Pb7S5Se2 in No. 166
functional: SevenNet-l3i5 (machine-learned potential)
bulk modulus B0: 51 GPa

Nb-V compound NbV3 in No. 129
functional: LDA
average volume per atom: 13.8 Å3/atom